compound	space group	method	bulk resistivity × MFP, basal plane [10⁻¹⁶ Ω m²]	(ρλ)_c [10⁻¹⁶ Ω m²]	νH	polycrystalline longitudinal sound velocity [km s⁻¹]	speed of sound (shear waves, polycrystal) [km s⁻¹]	elastic Debye temperature θD [K]
tetragonal Mo-Pd-Zn compound MoPd3Zn2	P4/mmm, #123	DFT-PBEsol	10.16	12.84	0.315	5.309	2.759	381.2
tetragonal calcium rhodium nitride (Ca2RhN2)	I4/mmm, #139	DFT-PBEsol	17.75	11.74	0.273	5.916	3.308	440.8